DFT results

With hybrid DFT (HSE06), we obtain for an O vacancy holding one H (charge 0; as H on metal; the missing O was bonded to 2 Ga and 1 Zn; nearest metals Ga at 1.8 Å, Ga at 1.8 Å, Zn at 2.2 Å, Ga at 3.0 Å and Zn at 3.1 Å) in amorphous ternary oxide containing gallium and zinc in a mole ratio of 2 to 1 (remark: not checked against measurements; a learned potential made the glass) an E(q) − [E(q+1) + E(q−1)]/2 (positive means charge state q is never stable) of 0.80 eV.

With hybrid DFT (HSE06), we obtain for an O vacancy (charge +1; the missing O was bonded to 1 In and 2 Ga; nearest metals Ga at 1.6 Å, In at 1.8 Å, Ga at 2.6 Å, Ga at 3.3 Å and In at 3.4 Å) in amorphous In-Ga oxide (In:Ga = 1:2) (remark: not checked against measurements; a learned potential made the glass) an E(q) − [E(q+1) + E(q−1)]/2 (positive means charge state q is never stable) of 0.65 eV.